Calculations on Sb2Te5 (space group Fdd2) with optPBE-vdW (remark: doubtful: it relaxed to a cell whose proportions differ from the given one's by over 8%) yield a volume of 41.7 Å^3/atom.